Within DFT-r2SCAN, Li in Fm-3m (remark: doubtful: it includes the strain energy of another functional's geometry) is found to have an energy relative to the R-3m structure of 3.84 meV/atom.
full-Heusler LiRhGa2 was studied in PET-OMAD-S (machine-learned potential), where its shear modulus (Hill average) equals 36.10 GPa, its Young's modulus (Hill average) equals 98.05 GPa, its elastic constant C11 equals 126.7 GPa, its elastic constant C12 equals 109.3 GPa, its elastic constant C44 equals 83.25 GPa and its Poisson's ratio (Hill average) equals 0.358.